Compound	Space group	Theory	Permittivity at 633 nm (ε1)	Permittivity at 633 nm (ε2)
Sc$_8$Ge$_3$PSe$_4$	R$\bar{3}$m	r2SCAN	5.6	15
Y$_2$NiRh	P4/mmm	r2SCAN	-4.3	9.6
VPd2	Immm	r2SCAN	4.5	33
FeZn$_2$Ga	I4/mmm	r2SCAN	14	29
AuBi	Cmcm	r2SCAN	-14	22
ScZr$_9$Al$_2$	P4/mmm	r2SCAN	-5.2	23
Ti6C5F	C2/m	r2SCAN	6.5	11
MgHf$_2$Rh$_2$	P4/mbm	r2SCAN	3.7	13
ZrAsSe	P4/nmm	r2SCAN	7.9	12
CaIr$_2$Si$_2$	P4/nmm	r2SCAN	-3.6	15
ScAuSi	P6$_3$mc	r2SCAN	17	25
LaNiIrSnP	P4/nmm	r2SCAN	5.6	25
La$_2$CoInBi	P4/mmm	r2SCAN+rVV10	4.4	22
TiW$_2$Cr	F$\bar{4}$3m	r2SCAN	3.3	27
AgAu$_2$Zn	Imm2	r2SCAN	-16	4.8
Pd$_6$Au$_2$Ga	P4$_2$/mnm	r2SCAN	-7.8	18
La2Rh6P	Fm-3m	r2SCAN	-0.10	20
Y$_2$ScGe$_2$	P4/mbm	r2SCAN	8.2	16
BaPd4P2	P42/mnm	r2SCAN	-0.93	11
LiPd2In	I4/mmm	r2SCAN	-9.3	11
NbIr$_4$Al$_5$	P4/mmm	r2SCAN	-0.13	18
Ba$_2$RhPd$_3$Ge$_4$	P$\bar{4}$m2	r2SCAN	-7.3	11
CaPtN	P42/mmc	r2SCAN	-0.40	4.0
CaIr$_2$Ga$_5$	Immm	r2SCAN	-1.7	16
La$_3$MgPd$_{12}$	P4/mmm	r2SCAN	12	17
Hf$_2$CoP	P2$_1$/m	r2SCAN	3.1	15
SrPt2Si2	P4/nmm	r2SCAN	-9.2	13
Pd$_5$Ga$_3$	Cmmm	r2SCAN	-2.3	21
TaNi$_6$Cu	P$\bar{6}$m2	r2SCAN	-5.3	29
IrPt$_2$Sn$_4$	R$\bar{3}$m	r2SCAN	-0.43	14
Sc$_3$Zn$_2$Si$_3$	Cmcm	r2SCAN	6.7	18
Nb$_8$W	I4/mmm	r2SCAN	-2.3	21